Computed values

Crystal, Case, Functional, Remark, Ionization energy [eV]
tungsten(IV) sulfide, "2D slab, in-plane ε_xx = ε_yy = +0.5%", HSE06@PBE, -, 5.92
SnBiSbTe4, sheet, PBE, -, 5.10
stannous selenide, 2D slab, LDA, doubtful, 6.34
Sb4S3Se3, 2D slab, PBEsol, doubtful, 5.47